Simulation summary

- monoclinic ZrTa2WC4 (No. 12): PBEsol atomic volume 11.1 Å³/atom